alpha-cristobalite SiO2 (101) surface carrying 4.9 × 10¹⁴ single silanols/cm², band of the Si-O stretch of O bonded to Hf and Si (mixed with the Hf-O stretch of O bonded to Hf and Si; one mode per cell) at the reacting site before the step Hf-O-H* + Zr(NMe2)4 → Hf-O-Zr(NMe2)3* + HNMe2 (earlier: HfCl4 binds at O-H and loses Cl as HCl, then H2O replaces the grafted group's Cl with OH, releasing HCl (three times)), A_cell = 1.6 nm² by PBEsol (remark: such values missed their lab check in r2SCAN+rVV10) -> harmonic vibrational wavenumber ν̃ 1036 cm-1